Calculations on In4AuCu [#97] with GAM (remark: doubtful) yield an energy of mixing from AuIn2 and CuIn2 in the I4/mcm structure of 2.943 meV/atom.